DFT results

r2SCAN predicts that one Sb interstitial in carbon-doped oxide (SiCOH) with a methyl-to-Si ratio of 1/3 (EF at midgap) (remark: not checked against measurements; the glass is a bond-switching model) has a most stable charge state of 0.00 e. PBEsol on r²SCAN geometries gives an extra Ir atom in amorphous Na2Si2O5 (Fermi level at mid-gap) (remark: not checked against measurements; a learned potential made the glass) a most stable charge state of 1 e. HSE06 on r²SCAN geometries predicts that fluorine interstitial at the As-core 90-degree Shockley partial in cubic GaAs (gallium monoarsenide) (No. 216) (Burgers vector 1/6⟨112⟩, line along ⟨110⟩, glide plane (111), core structure: glide set, with the double-period reconstruction, one defect per 16.0 Å of line) (remark: not checked against measurements) has a most stable charge state (at the core, Fermi level at mid-gap) of -1 e, a most stable charge state (in the bulk, Fermi level at mid-gap) of -1 e and a transition level above the bulk valence band (+1/-1, in the bulk) of 0.23 eV. r²SCAN+rVV10 on r²SCAN geometries predicts that an extra Tl atom in porous organosilicate glass (SiCOH) with two methyl groups to three Si (Fermi level at mid-gap) (remark: not checked against measurements; the glass is a bond-switching model) has a most stable charge state of 1 e.